Relaxed structures from a DFT study of a Si dangling bond (backed by three Si) near the interface of Al2O3 on Si(001)

They can include metastable forms and reference structures, such as a clean host or a free molecule. Learned potentials proposed many of the starting structures, and made any amorphous part.

A reaction's end (Al54ClH5O94Si104), relaxed in r2SCAN:
258
Lattice="10.8885 0 0 0 10.8885 0 0.0498 0.3116 31.9149" pbc="T T T"
O 1.447 4.245 0.07
O 4.037 7.109 0.122
Si 8.379 2.583 0.546
Si 0.229 5.292 0.53
Si 5.076 5.914 0.551
Si 5.971 10.503 0.555
Si 10.707 0.445 0.693
Si 2.562 3.188 0.696
Si 3.041 8.275 0.728
Si 7.764 8.932 0.77
Si 1.37 6.983 1.803
Si 6.846 6.99 1.775
Si 6.876 1.388 1.881
Si 9.569 4.169 1.884
Si 1.436 1.561 1.97
Si 4.095 4.342 1.996
Si 4.298 9.702 2.024
Si 9.53 9.775 2.024
Si 5.528 2.88 3.18
Si 8.22 5.617 3.154
Si 0.061 8.332 3.221
Si 2.842 0.181 3.259
Si 0.021 2.879 3.334
Si 2.711 5.694 3.31
Si 5.586 8.298 3.346
Si 8.212 0.217 3.423
Si 4.165 1.565 4.614
Si 1.396 4.276 4.65
Si 6.871 4.262 4.559
Si 9.566 6.975 4.578
Si 1.437 9.7 4.586
Si 9.589 1.561 4.734
Si 4.137 6.989 4.658
Si 6.893 9.67 4.723
Si 0.084 0.155 5.99
Si 5.497 0.183 6.003
Si 2.781 2.904 5.978
Si 8.206 2.944 6.009
Si 0.034 5.635 5.985
Si 5.504 5.596 5.959
Si 8.258 8.308 6.026
Si 2.783 8.362 5.989
Si 1.428 1.529 7.349
Si 4.145 4.256 7.332
Si 1.419 6.992 7.342
Si 6.863 1.549 7.361
Si 9.575 4.284 7.368
Si 6.858 6.953 7.35
Si 4.128 9.711 7.363
Si 9.619 9.693 7.355
Si 2.767 0.167 8.723
Si 8.246 0.172 8.699
Si 0.046 2.888 8.702
Si 5.489 2.909 8.704
Si 2.79 5.617 8.689
Si 8.219 5.623 8.732
Si 0.074 8.349 8.716
Si 5.498 8.333 8.702
Si 4.134 1.537 10.046
Si 1.417 4.256 10.041
Si 9.583 1.529 10.097
Si 6.86 4.251 10.076
Si 4.147 6.964 10.075
Si 9.583 7.011 10.062
Si 1.407 9.699 10.103
Si 6.881 9.694 10.05
Si 5.532 0.201 11.374
Si 2.756 2.871 11.394
Si 8.186 2.877 11.448
Si 0.054 5.636 11.378
Si 5.545 5.632 11.448
Si 2.772 8.315 11.429
Si 8.225 8.345 11.448
Si 0.038 0.159 11.482
Si 4.174 4.197 12.701
Si 9.548 4.311 12.714
Si 4.193 9.708 12.679
Si 1.413 1.539 12.813
Si 6.84 1.503 12.847
Si 1.391 6.953 12.79
Si 6.914 6.985 12.859
Si 9.531 9.703 12.863
Si 2.83 5.537 14.012
Si 10.849 2.958 14.06
Si 5.536 8.439 14.106
Si 2.861 11.01 14.066
Si 5.457 2.88 14.177
Si 8.277 5.587 14.234
Si 10.885 8.293 14.175
Si 8.156 0.164 14.285
Si 4.156 6.989 15.262
Si 1.449 4.207 15.363
Si 1.444 9.692 15.375
Si 9.502 1.676 15.524
Si 6.833 4.21 15.549
Si 4.103 1.49 15.565
Si 9.601 6.957 15.687
Si 6.769 9.697 15.723
Si 0.462 0.622 16.414
Si 2.16 2.3 16.574
Si 2.679 8.153 16.621
Si 5.686 5.918 16.652
Si 0.522 5.82 16.753
Si 7.974 8.109 17.028
Si 5.591 0.445 17.099
Si 7.96 2.738 17.053
O 1.576 7.033 17.155
O 6.851 6.918 17.291
O 6.965 1.396 17.512
H 0.142 0.336 17.841
H 4.886 5.377 17.768
O 3.609 8.723 17.799
O 2.188 2.367 18.235
O 0.433 5.046 18.191
O 8.524 8.76 18.392
O 8.307 3.351 18.482
O 5.188 0.386 18.733
Al 1.044 3.633 19.247
Al 1.605 0.853 19.274
O 1.493 10.029 19.256
Al 7.022 0.888 19.412
Al 3.74 8.258 19.456
O 8.781 0.612 19.598
O 2.485 4.67 19.603
O 5.44 7.605 19.606
O 0.337 2.051 19.68
O 5.411 4.699 19.817
Al 1.155 6.053 19.751
O 7.928 5.608 19.867
Al 8.647 9.633 19.931
O 2.25 7.475 19.992
Al 6.265 6.145 20.05
O 10.69 7.216 20.086
Al 7.652 3.774 20.156
O 6.59 2.302 20.314
Al 0.856 8.787 20.34
O 6.91 10.16 20.305
Al 4.429 0.208 20.419
O 2.882 1.046 20.501
O 0.238 4.691 20.548
Al 9.83 1.594 20.631
Al 3.902 4.424 20.569
Al 9.133 6.621 20.715
O 4.288 9.399 20.694
O 10.172 9.635 20.793
Al 6.032 8.711 20.962
O 8.081 8.1 21.085
O 9.081 3.128 21.173
O 4.132 3.025 21.616
O 6.121 6.599 21.798
O 5.247 0.723 21.912
O 10.608 0.928 22.048
Al 2.781 1.93 22.035
O 3.42 5.492 21.996
Al 5.854 2.496 22.062
O 6.937 4.051 22.059
Al 10.455 4.412 22.141
O 1.376 9.218 22.09
O 9.095 5.681 22.248
O 1.503 3.15 22.332
Al 10.637 10.028 22.508
O 6.225 9.127 22.726
Al 4.662 6.455 22.756
O 7.379 1.662 22.905
Al 8.195 8.424 22.899
Al 6.688 10.923 22.897
Al 8.332 3.115 22.987
Al 2.179 4.654 22.965
O 0.728 5.611 23.026
Al 7.226 5.564 23.115
O 3.976 7.953 23.232
O 9.989 8.291 23.164
O 8.364 10.203 23.242
O 2.155 0.93 23.316
Al 2.424 8.761 23.382
Al 0.418 1.795 23.529
O 10.075 3.162 23.461
O 5.299 2.725 23.948
Al 10.885 6.97 23.928
O 5.482 5.561 24.003
O 7.65 7.131 23.982
Al 4.973 9.181 24.232
O 10.761 10.808 24.242
O 7.946 4.336 24.326
O 2.983 4.128 24.417
O 1.443 7.844 24.542
O 5.764 10.813 24.486
O 3.214 9.794 24.636
Al 4.745 4.187 24.703
Al 9.15 10.448 24.831
Al 2.168 0.441 25.062
Al 5.103 1.408 25.062
O 1.068 2.054 25.307
O 10.274 6.1 25.339
Al 8.865 5.041 25.62
O 5.668 8.28 25.605
O 3.478 1.551 25.674
Al 7.376 7.651 25.683
O 8.575 9.007 25.683
Al 2.366 3.154 25.859
O 8.581 0.562 26.188
Al 1.928 8.405 26.178
O 1.454 10.198 26.416
O 4.479 4.247 26.475
O 7.747 6.078 26.511
O 5.899 1.966 26.55
O 1.93 4.883 26.651
O 3.394 7.488 26.726
O 9.889 4.166 26.791
Al 0.32 5.696 26.887
Al 7.369 1.315 27.166
Al 3.566 5.746 27.171
O 0.753 7.48 27.152
Al 5.101 8.083 27.345
Al 8.241 9.705 27.343
O 7.198 8.237 27.558
O 2.758 2.805 27.719
Al 4.733 2.791 27.655
Al 0.424 10.833 27.725
Al 9.679 2.94 27.989
O 5.274 6.385 28.02
O 9.96 9.682 27.951
O 7.975 2.575 28.179
O 7.051 10.83 28.197
O 10.626 1.481 28.328
Al 7.703 6.645 28.268
Al 10.68 8.103 28.5
O 9.459 6.895 28.606
O 4.829 9.242 28.594
Al 1.878 4.142 28.747
O 0.48 5.185 28.66
O 4.444 1.267 28.762
O 3.266 5.184 28.925
O 1.809 10.912 28.926
Al 2.716 1.508 28.96
O 5.601 3.704 28.963
O 7.989 5.136 29.228
Al 5.496 10.715 29.165
Al 4.945 5.302 29.394
Al 7.302 3.571 29.509
Al 9.821 5.362 29.615
O 9.904 3.462 29.688
H 6.249 8.074 29.722
O 0.712 8.522 29.842
O 1.647 2.673 29.868
O 6.939 7.406 29.893
Al 10.869 2.038 30.165
Al 1.434 9.928 30.375
H 6.568 6.74 30.512
Cl 8.7 9.434 30.789
O 5.73 10.945 30.885
O 5.507 5.582 31.011
O 0.429 0.418 31.055
O 7.532 3.169 31.164
O 10.278 5.978 31.172
H 3.426 2.881 31.529
O 2.652 9.652 31.521
O 9.786 1.971 31.897

A reaction's end (Al54ClH5O94Si104), relaxed in r2SCAN:
258
Lattice="10.8885 0 0 0 10.8885 0 0.0498 0.3116 31.9149" pbc="T T T"
O 9.905 1.845 0.116
O 1.46 4.25 0.054
O 4.062 7.086 0.148
Si 0.229 5.288 0.518
Si 5.118 5.899 0.532
Si 5.957 10.476 0.477
Si 8.429 2.634 0.575
Si 10.788 0.537 0.749
Si 2.565 3.19 0.704
Si 3.034 8.24 0.694
Si 7.68 8.829 0.805
Si 6.883 1.37 1.81
Si 1.374 6.966 1.797
Si 9.576 4.21 1.925
Si 6.804 6.954 1.87
Si 9.541 9.755 1.888
Si 4.115 4.339 1.986
Si 4.277 9.703 1.979
Si 1.479 1.603 2.058
Si 5.536 2.852 3.153
Si 8.227 5.621 3.211
Si 0.046 8.332 3.177
Si 2.868 0.175 3.28
Si 8.194 0.157 3.342
Si 2.71 5.672 3.303
Si 0.018 2.902 3.37
Si 5.528 8.304 3.361
Si 4.189 1.56 4.624
Si 6.863 4.232 4.559
Si 9.575 6.995 4.59
Si 1.425 9.689 4.566
Si 9.565 1.518 4.688
Si 1.4 4.281 4.674
Si 4.106 6.974 4.668
Si 6.88 9.662 4.708
Si 0.072 0.142 5.971
Si 5.507 0.176 6.012
Si 2.786 2.895 5.981
Si 8.198 2.905 5.994
Si 0.034 5.644 5.997
Si 5.494 5.581 5.953
Si 8.247 8.312 6.026
Si 2.757 8.351 5.991
Si 1.419 1.516 7.336
Si 4.142 4.248 7.338
Si 9.569 4.263 7.349
Si 6.851 6.94 7.341
Si 6.863 1.537 7.375
Si 1.41 6.989 7.362
Si 4.12 9.7 7.353
Si 9.611 9.691 7.355
Si 2.759 0.156 8.716
Si 8.245 0.164 8.709
Si 0.042 2.877 8.694
Si 5.485 2.901 8.71
Si 2.785 5.608 8.696
Si 8.213 5.604 8.72
Si 0.06 8.345 8.724
Si 5.49 8.32 8.695
Si 4.125 1.525 10.044
Si 1.41 4.244 10.04
Si 6.873 9.68 10.048
Si 9.582 1.522 10.1
Si 6.856 4.242 10.079
Si 4.143 6.955 10.079
Si 9.572 6.995 10.059
Si 1.401 9.692 10.105
Si 5.525 0.189 11.371
Si 2.749 2.859 11.395
Si 0.047 5.625 11.377
Si 2.766 8.306 11.43
Si 8.215 8.33 11.447
Si 0.035 0.152 11.487
Si 8.183 2.868 11.451
Si 5.541 5.622 11.452
Si 4.166 4.186 12.702
Si 9.544 4.302 12.718
Si 4.186 9.698 12.682
Si 1.409 1.53 12.82
Si 6.834 1.491 12.845
Si 1.384 6.942 12.79
Si 6.907 6.974 12.864
Si 9.524 9.69 12.86
Si 2.824 5.526 14.015
Si 10.844 2.949 14.066
Si 5.529 8.429 14.109
Si 2.856 10.998 14.071
Si 5.45 2.867 14.176
Si 8.273 5.577 14.239
Si 10.878 8.282 14.175
Si 8.15 0.152 14.284
Si 4.147 6.981 15.267
Si 1.444 4.198 15.371
Si 1.434 9.681 15.378
Si 9.497 1.664 15.527
Si 6.826 4.199 15.547
Si 4.099 1.477 15.57
Si 9.597 6.947 15.692
Si 6.764 9.686 15.726
Si 0.457 0.612 16.421
Si 2.158 2.29 16.579
Si 2.669 8.144 16.626
Si 5.683 5.909 16.65
Si 0.516 5.809 16.762
Si 7.971 8.102 17.033
Si 5.587 0.431 17.105
Si 7.951 2.726 17.051
O 1.572 7.019 17.171
O 6.849 6.906 17.295
O 6.961 1.382 17.517
H 0.142 0.326 17.849
H 4.883 5.369 17.766
O 3.595 8.728 17.8
O 2.192 2.359 18.241
O 0.423 5.035 18.203
O 8.521 8.756 18.397
O 8.294 3.346 18.477
O 5.187 0.369 18.74
Al 1.608 0.851 19.286
Al 1.055 3.629 19.252
O 1.494 10.027 19.276
Al 7.02 0.88 19.418
Al 3.739 8.266 19.457
O 8.783 0.606 19.604
O 2.498 4.674 19.587
O 5.441 7.624 19.588
O 0.34 2.051 19.686
Al 1.167 6.052 19.747
O 5.415 4.7 19.814
O 7.921 5.611 19.848
Al 8.651 9.633 19.937
Al 6.259 6.157 20.018
O 2.256 7.474 20.002
Al 7.636 3.774 20.147
O 10.696 7.211 20.081
O 6.581 2.294 20.313
O 6.909 10.158 20.322
Al 4.432 0.201 20.429
Al 0.862 8.782 20.358
O 2.887 1.043 20.509
Al 9.83 1.596 20.635
Al 3.904 4.428 20.568
O 0.274 4.688 20.571
Al 9.13 6.621 20.688
O 4.283 9.392 20.714
O 10.175 9.628 20.815
Al 6.027 8.703 20.98
O 8.09 8.101 21.074
O 9.073 3.129 21.161
O 4.134 3.03 21.612
O 6.106 6.617 21.771
O 5.235 0.726 21.927
O 6.932 4.053 22.043
O 3.413 5.496 21.998
O 10.615 0.93 22.051
Al 2.803 1.918 22.05
Al 5.849 2.498 22.065
Al 10.449 4.438 22.147
O 1.39 9.204 22.114
O 9.087 5.683 22.216
O 1.521 3.132 22.362
Al 10.654 10.034 22.529
O 6.227 9.137 22.746
Al 4.662 6.455 22.754
O 7.374 1.67 22.904
Al 8.231 8.449 22.863
Al 6.68 10.931 22.913
Al 8.333 3.117 22.971
Al 2.181 4.651 22.98
O 0.725 5.612 23.062
Al 7.23 5.565 23.071
O 10.009 8.3 23.188
O 8.368 10.215 23.239
O 2.168 0.898 23.317
O 4.006 7.948 23.285
O 10.075 3.175 23.445
Al 2.456 8.771 23.406
Al 0.426 1.811 23.514
O 5.289 2.733 23.948
O 7.657 7.144 23.906
O 5.503 5.56 23.986
Al 0.043 7.002 23.962
O 7.965 4.361 24.299
Al 5 9.185 24.293
O 10.75 10.799 24.255
O 3 4.125 24.422
O 5.762 10.834 24.511
O 1.493 7.851 24.582
Al 4.758 4.2 24.72
O 3.248 9.786 24.681
Al 9.124 10.481 24.843
Al 2.165 0.447 25.068
Al 5.065 1.427 25.075
O 1.041 2.061 25.274
O 10.254 6.207 25.375
Al 8.885 5.089 25.576
Al 7.38 7.656 25.561
O 3.441 1.58 25.69
O 5.728 8.297 25.697
O 8.448 9.061 25.704
Al 2.298 3.174 25.855
O 8.576 0.655 26.146
Al 2.024 8.424 26.212
O 7.71 6.132 26.413
O 1.491 10.206 26.403
O 5.847 2.061 26.534
O 4.477 4.337 26.496
O 1.827 4.926 26.523
O 9.874 4.254 26.794
O 3.484 7.407 26.753
Al 0.263 5.759 26.959
Al 7.33 1.386 27.1
Al 3.364 5.675 27.076
O 0.859 7.524 27.233
Al 5.153 8.064 27.446
Al 8.187 9.745 27.377
Al 4.708 2.85 27.692
O 2.715 2.885 27.737
Al 0.412 10.845 27.663
O 9.954 9.688 27.82
Al 9.694 2.939 27.902
O 7.313 8.3 27.932
O 6.884 10.866 28.021
O 7.967 2.657 28.086
Al 7.647 6.565 28.148
O 10.739 1.558 28.156
O 5.665 6.498 28.238
O 9.522 6.786 28.418
O 4.617 9.351 28.424
Al 10.629 8.134 28.467
O 0.55 5.179 28.706
O 4.366 1.323 28.769
Al 2.623 1.506 28.929
Al 1.912 4.137 28.929
O 3.333 5.228 28.863
O 1.743 10.881 28.924
O 5.641 3.722 28.975
Al 5.385 10.731 29.067
O 7.968 5.226 29.287
Al 5.037 5.35 29.402
Al 7.363 3.598 29.513
O 9.858 3.451 29.616
Al 9.833 5.342 29.589
O 1.587 2.639 29.902
O 0.351 8.651 29.958
Cl 8.789 0.452 30.146
Al 10.737 1.959 30.144
H 7.42 8.52 30.412
Al 1.348 9.932 30.394
H 8.625 9.539 30.59
O 5.709 10.811 30.801
O 5.546 5.575 31.023
O 8.181 8.702 30.994
O 0.571 0.489 31.165
O 7.607 3.251 31.186
O 10.277 5.957 31.152
O 2.641 9.507 31.404
H 3.405 2.857 31.534

A reaction's end (Al54ClH5O94Si104), relaxed in r2SCAN:
258
Lattice="10.8885 0 0 0 10.8885 0 0.0498 0.3116 31.9149" pbc="T T T"
O 1.45 4.217 0.043
O 7.885 5.65 0.138
O 3.93 7.103 0.107
Si 8.355 2.592 0.538
Si 0.254 5.275 0.531
Si 5.908 10.5 0.532
Si 5.005 5.951 0.556
Si 10.664 0.436 0.669
Si 2.549 3.158 0.721
Si 2.979 8.278 0.753
Si 7.613 8.839 0.752
Si 6.828 1.385 1.85
Si 1.336 6.969 1.833
Si 6.75 6.957 1.839
Si 9.537 4.171 1.881
Si 9.454 9.721 1.908
Si 1.39 1.537 1.971
Si 4.055 4.348 2.005
Si 4.26 9.691 2.041
Si 5.486 2.871 3.177
Si 8.167 5.602 3.185
Si 10.869 8.319 3.197
Si 2.795 0.164 3.263
Si 10.875 2.872 3.329
Si 2.672 5.678 3.336
Si 8.162 0.172 3.364
Si 5.522 8.291 3.397
Si 4.121 1.557 4.613
Si 6.827 4.238 4.575
Si 9.51 6.967 4.59
Si 1.374 9.681 4.573
Si 9.537 1.526 4.694
Si 1.353 4.26 4.664
Si 4.075 6.985 4.69
Si 6.844 9.673 4.73
Si 0.033 0.141 5.979
Si 5.457 0.184 6.011
Si 2.743 2.893 5.986
Si 8.163 2.905 6.001
Si 5.457 5.583 5.968
Si 10.876 5.627 5.991
Si 2.711 8.349 6.002
Si 8.209 8.308 6.033
Si 1.383 1.512 7.344
Si 4.106 4.243 7.343
Si 6.821 1.537 7.375
Si 9.53 4.259 7.359
Si 6.815 6.941 7.354
Si 1.366 6.977 7.36
Si 4.081 9.699 7.357
Si 9.577 9.683 7.36
Si 2.727 0.155 8.723
Si 8.207 0.159 8.708
Si 5.453 2.902 8.716
Si 10.895 2.874 8.7
Si 2.749 5.604 8.697
Si 8.18 5.605 8.729
Si 0.027 8.338 8.728
Si 5.453 8.322 8.702
Si 4.097 1.522 10.049
Si 1.378 4.24 10.045
Si 9.548 1.516 10.101
Si 6.826 4.241 10.085
Si 4.11 6.951 10.081
Si 9.541 6.993 10.067
Si 1.372 9.686 10.108
Si 6.841 9.678 10.054
Si 5.498 0.188 11.377
Si 2.722 2.858 11.398
Si 0.02 5.623 11.383
Si 2.738 8.302 11.435
Si 10.895 0.148 11.488
Si 8.155 2.866 11.454
Si 5.513 5.622 11.455
Si 8.187 8.33 11.453
Si 4.141 4.183 12.704
Si 9.519 4.297 12.723
Si 4.162 9.693 12.684
Si 1.385 1.525 12.821
Si 6.811 1.488 12.85
Si 1.359 6.94 12.796
Si 6.883 6.972 12.868
Si 9.501 9.686 12.866
Si 2.803 5.524 14.017
Si 10.826 2.947 14.069
Si 5.508 8.428 14.113
Si 2.834 10.994 14.072
Si 5.429 2.866 14.176
Si 8.252 5.575 14.243
Si 10.857 8.28 14.183
Si 8.132 0.15 14.29
Si 4.129 6.977 15.267
Si 1.428 4.194 15.374
Si 1.417 9.678 15.385
Si 9.483 1.662 15.53
Si 6.804 4.197 15.548
Si 4.087 1.47 15.567
Si 9.581 6.94 15.701
Si 6.75 9.68 15.73
Si 0.442 0.611 16.429
Si 2.149 2.284 16.577
Si 2.657 8.142 16.628
Si 5.663 5.906 16.654
Si 0.507 5.806 16.769
Si 7.94 2.731 17.047
Si 7.956 8.094 17.04
Si 5.581 0.428 17.102
O 1.559 7.021 17.181
O 6.833 6.897 17.306
O 6.955 1.383 17.516
H 4.857 5.372 17.769
O 3.598 8.722 17.795
H 0.13 0.323 17.858
O 2.207 2.354 18.24
O 0.43 5.031 18.211
O 8.507 8.749 18.405
O 8.28 3.352 18.475
O 5.19 0.367 18.741
Al 1.081 3.625 19.248
Al 1.623 0.851 19.285
O 1.517 10.027 19.268
Al 7.026 0.885 19.41
Al 3.75 8.27 19.453
O 8.789 0.611 19.599
O 2.527 4.674 19.572
O 5.452 7.626 19.587
O 0.353 2.053 19.68
Al 1.184 6.049 19.743
O 5.456 4.696 19.816
O 7.944 5.623 19.853
Al 8.656 9.639 19.936
Al 6.282 6.167 20.011
O 2.269 7.474 20
Al 7.628 3.785 20.143
O 10.711 7.207 20.084
O 6.589 2.292 20.317
Al 0.876 8.781 20.344
O 6.915 10.168 20.329
Al 4.446 11.086 20.426
O 2.902 1.044 20.51
Al 9.839 1.605 20.623
Al 3.932 4.427 20.555
O 0.315 4.678 20.581
Al 9.141 6.639 20.697
O 4.296 9.391 20.714
O 10.19 9.631 20.794
Al 6.042 8.703 20.979
O 8.101 8.113 21.087
O 9.082 3.139 21.154
O 4.154 3.036 21.615
O 6.127 6.628 21.768
O 5.236 0.729 21.932
O 10.627 0.933 22.038
O 6.944 4.06 22.046
O 3.431 5.497 21.983
Al 2.839 1.905 22.057
Al 5.867 2.498 22.062
Al 10.457 4.44 22.14
O 1.401 9.215 22.098
O 9.106 5.695 22.226
O 1.547 3.108 22.372
Al 10.665 10.035 22.507
Al 4.675 6.465 22.737
O 6.244 9.135 22.744
O 7.388 1.668 22.898
Al 8.232 8.446 22.891
Al 6.692 10.929 22.904
Al 8.346 3.118 22.959
Al 2.2 4.642 22.958
O 0.745 5.602 23.05
Al 7.246 5.577 23.09
O 10.022 8.303 23.168
O 8.382 10.221 23.242
O 2.202 0.887 23.326
O 4.008 7.962 23.252
O 10.091 3.172 23.437
Al 2.454 8.769 23.392
Al 0.452 1.813 23.497
Al 0.042 6.99 23.937
O 5.316 2.727 23.957
O 5.511 5.569 23.972
O 7.68 7.146 23.955
O 10.787 10.813 24.238
O 7.971 4.343 24.296
Al 5.01 9.173 24.272
O 3.025 4.12 24.404
O 5.762 10.825 24.501
O 1.495 7.837 24.557
Al 4.782 4.203 24.696
O 3.228 9.75 24.719
Al 9.168 10.485 24.827
Al 2.165 0.441 25.078
Al 5.094 1.42 25.08
O 1.06 2.059 25.284
O 10.271 6.157 25.343
Al 8.894 5.056 25.577
Al 7.427 7.676 25.647
O 5.735 8.285 25.64
O 3.466 1.573 25.692
O 8.584 9.048 25.683
Al 2.34 3.161 25.833
O 8.593 0.612 26.177
Al 2.047 8.439 26.174
O 7.734 6.076 26.431
O 1.473 10.217 26.429
O 4.516 4.34 26.475
O 1.874 4.91 26.506
O 5.897 2.019 26.551
O 3.509 7.43 26.75
O 9.901 4.215 26.793
Al 0.31 5.741 26.89
Al 3.403 5.696 27.041
Al 7.373 1.36 27.154
O 0.85 7.509 27.154
Al 5.216 8.104 27.413
Al 8.261 9.749 27.354
O 7.294 8.271 27.636
O 2.757 2.886 27.731
Al 4.751 2.863 27.67
Al 0.444 10.841 27.734
O 9.975 9.701 27.936
Al 9.709 2.948 27.951
O 7.992 2.644 28.139
Al 7.648 6.579 28.153
O 7.075 10.884 28.201
O 10.645 1.498 28.318
O 5.698 6.543 28.272
O 9.506 6.825 28.449
Al 10.685 8.111 28.45
O 4.723 9.414 28.389
O 0.574 5.197 28.653
O 4.46 1.348 28.761
O 3.343 5.27 28.826
Al 2.731 1.525 28.943
O 5.632 3.78 28.949
Al 1.951 4.166 28.877
O 1.819 10.929 28.937
Al 5.486 10.746 29.133
O 7.989 5.224 29.302
Al 5.019 5.402 29.407
Al 7.323 3.614 29.494
O 9.927 3.498 29.645
Al 9.882 5.371 29.554
O 0.629 8.546 29.845
O 1.667 2.67 29.895
Al 10.862 2.056 30.164
Al 1.395 9.934 30.374
Cl 8.171 8.776 30.652
O 5.659 10.951 30.863
O 0.361 0.413 31.017
O 5.472 5.594 31.049
O 7.542 3.137 31.12
O 10.37 6.003 31.114
H 7.345 5.793 31.303
H 3.428 2.847 31.566
O 2.567 9.663 31.56
H 8.808 6.205 31.68
O 9.774 1.991 31.874
